First-principles data

According to r²SCAN, Zr$_{3}$Ge$_{2}$ [#127] has an ε″ (interband, 0.5 eV) of 48, an ε″ (interband, 0.75 eV) of 35, an ε″ (interband, 1 eV) of 27, an ε″ (interband, 1.25 eV) of 20, an ε″ (interband, 1.5 eV) of 19 and an ε″ (interband, 2 eV) of 18.

At the r²SCAN level, ScFe$_{2}$GeC [#63] shows an ω$_{p}$ of 2.28 eV, a v$_{F}$,rms of 2.83 ×10⁵ m/s, a ρ·λ of 28.9 ×10⁻¹⁶ Ω m², a lowest plasma frequency ω$_{p}$ of 1.97 eV, a largest principal plasma frequency of 2.66 eV and a ρλ along the most favorable axis of 21.5 ×10⁻¹⁶ Ω m².